First-principles data

crystal  symmetry  case  theory  energy relative to the unstrained cell [meV/atom]  shear stress [GPa]
Ta2BaAs2O11  #166  sheared by +4.5% between the [1-100] and [11-20] axes  r²SCAN  5.762  2.561